{"formula": "cubic rubidium hexabromostannate", "xc": "rev-vdW-DF2", "formation energy per atom [eV/atom]": -1.24}